DFT results

| Compound | Theory | Remark | Log10 of the forward rate constant in s⁻¹ (200 °C) | Log10 of the forward rate constant in s⁻¹ (300 °C) | Log10 of the forward rate constant in s⁻¹ (400 °C) | Log10 of the backward rate constant in s⁻¹ (300 °C, per site at unit coverages) | Log10 of the reaction probability per collision from the gas (300 °C) |
|---|---|---|---|---|---|---|---|
| the reaction cyclo[C(CH(CH3)2)CH2CH2C(CH3)CHCH]* → cyclo[C(CH(CH3)2)CHCH2C(CH3)CHCH]* + H* on Ru(0001) | harmonic transition-state theory on RPBE//rev-vdW-DF2 | - | 10.4 | 11.0 | 11.4 | 4.3 | -8.2 |
| reaction Mo(N(CH3)2)4* → Mo(N(CH3)2)3* + N(CH3)2* on Mo(321) | harmonic transition-state theory on optB88-vdW//rev-vdW-DF2 | the same calculation in rev-vdW-DF2 missed its lab check on barriers; no saddle, as the path falls straight to the products | 11.6 | 11.8 | 11.9 | -8.0 | 0.0 |